First-principles data

compound; space group; method; remark; energy of formation [eV/atom]
MgZn3Hf4N8; C2, No. 5; hybrid DFT (HSE06); -; -1.13
Co6Al5Ga3; Pm, No. 6; SevenNet-l3i5 (machine-learned potential); -; -0.47
SiSn; P4122; rVV10; -; 0.17
Si5Ge6C; P3m1, No. 156; SOGGA; -; 0.22
W2ReTe4Se2; P3m1, No. 156; rVV10; -; 0.03
TaPt4Al5; P4/mmm, No. 123; PET-OMat-S (machine-learned potential); -; -0.80
PtNi2Ga; I-4m2, No. 119; r²SCAN+rVV10; doubtful: it includes the strain energy of another functional's geometry; -0.37
CoAg7; I4/mmm, No. 139; DFT (r2SCAN); -; 0.14
Zr2STe3; P-3m1; SOGGA; doubtful: it includes the strain energy of another functional's geometry; -1.01
PtSSe; P63mc, No. 186; hybrid DFT (HSE06); doubtful: it includes the strain energy of another functional's geometry; -0.45
K5AuAs2; R-3m, No. 166; MACE-MPA-0 (machine-learned potential); -; -0.43
Pt4Ag2Se3S3; P3m1, No. 156; AM05; doubtful: it includes the strain energy of another functional's geometry; -0.27
Lu3Al7; Cmmm; DFT (r2SCAN); -; -0.31
VMoSe4; Cm, No. 8; optB88-vdW; doubtful: it includes the strain energy of another functional's geometry; -0.65
Ag6CdGa; P4/mmm, No. 123; r²SCAN+SOC; -; -0.01
Ru4CoPtAl6; P4/mmm, No. 123; PET-OMat-S (machine-learned potential); -; -0.71
Ga3Al2N3As2; Cm, No. 8; SevenNet-l3i5 (machine-learned potential); -; -0.38
CdSb2; I4122, No. 98; hybrid DFT (HSE06); doubtful: it includes the strain energy of another functional's geometry; -0.06
LuNbO4; I41/amd, No. 141; MACE-MPA-0+D3(BJ) (machine-learned potential); -; -3.21
TaCr2B4; Immm, No. 71; RPA@r²SCAN; -; -0.56
Ti3CrSi4; R-3m; DFT (PBEsol); -; -0.45
V10Os; C2/m, No. 12; hybrid DFT (HSE06); -; -0.20
Mn2IrCo2PdGa2; Fmm2; BEEF-vdW; doubtful: it includes the strain energy of another functional's geometry; -0.27
MgPb2S2Se; I4mm, No. 107; vdW-DF3-opt2; -; -0.85